Calculated properties

1. non-crystalline Se71Ge23Si6: r2SCAN+rVV10 (remark: a learned potential made the glass; this method failed its lab check; its conductivities tend to be low) AF thermal conductivity at 300 K 0.137 W m⁻¹ K⁻¹, α(300 K) 0.110 mm²/s
2. amorphous Si82Mg18 oxide: r2SCAN+rVV10 (remark: a learned potential made the glass; this method failed its lab check; its conductivities tend to be low) AF thermal conductivity at 300 K 0.954 W m⁻¹ K⁻¹, α(300 K) 0.531 mm²/s
3. non-crystalline Si0.6N0.4 (ρ = 2.742 g/cm³): r2SCAN+rVV10 (remark: a learned potential made the glass; this method failed its lab check; its conductivities tend to be low) AF thermal conductivity at 300 K 1.06 W m⁻¹ K⁻¹, α(300 K) 0.549 mm²/s
4. non-crystalline Se46Sb34As20: r2SCAN+rVV10 (remark: a learned potential made the glass; this method failed its lab check; its conductivities tend to be low) AF thermal conductivity at 300 K 0.159 W m⁻¹ K⁻¹, α(300 K) 0.118 mm²/s
5. non-crystalline Ta2O5-Y2O3 (molar ratio 77:23): r2SCAN+rVV10 (remark: a learned potential made the glass; this method failed its lab check; its conductivities tend to be low) AF thermal conductivity at 300 K 0.724 W m⁻¹ K⁻¹, α(300 K) 0.312 mm²/s
6. amorphous P13Se87: r2SCAN+rVV10 (remark: a learned potential made the glass; this method failed its lab check; its conductivities tend to be low) AF thermal conductivity at 300 K 0.140 W m⁻¹ K⁻¹, α(300 K) 0.109 mm²/s
7. non-crystalline Ta2O5–HfO2 (48.1 mol% Ta2O5, 51.9 mol% HfO2): r2SCAN+rVV10 (remark: a learned potential made the glass; this method failed its lab check; its conductivities tend to be low) AF thermal conductivity at 300 K 0.690 W m⁻¹ K⁻¹, α(300 K) 0.305 mm²/s
8. non-crystalline SnO2-ZrO2 (molar ratio 73:27): r2SCAN+rVV10 (remark: a learned potential made the glass; this method failed its lab check; its conductivities tend to be low) AF thermal conductivity at 300 K 0.835 W m⁻¹ K⁻¹, α(300 K) 0.347 mm²/s
9. non-crystalline ZnO–Ga2O3–SnO2 (76.2 mol% ZnO, 10.5 mol% Ga2O3, 13.3 mol% SnO2): r2SCAN+rVV10 (remark: a learned potential made the glass; this method failed its lab check; its conductivities tend to be low) AF thermal conductivity at 300 K 0.791 W m⁻¹ K⁻¹, α(300 K) 0.293 mm²/s
10. amorphous Si73Y11Al10Mg6 oxynitride with 20% N: r2SCAN+rVV10 (remark: a learned potential made the glass; this method failed its lab check; its conductivities tend to be low) AF thermal conductivity at 300 K 0.983 W m⁻¹ K⁻¹, α(300 K) 0.482 mm²/s
11. amorphous Ge38Sb25Se37: r2SCAN+rVV10 (remark: a learned potential made the glass; this method failed its lab check; its conductivities tend to be low) AF thermal conductivity at 300 K 0.181 W m⁻¹ K⁻¹, α(300 K) 0.127 mm²/s
12. amorphous Sb27Se38Te35: r2SCAN+rVV10 (remark: a learned potential made the glass; this method failed its lab check; its conductivities tend to be low) AF thermal conductivity at 300 K 0.164 W m⁻¹ K⁻¹, α(300 K) 0.133 mm²/s